First-principles data

optB88-vdW run on tetragonal Ga₃In₂Bi₅ [I4̄m2] finished: volume = 35.9 Å^3/atom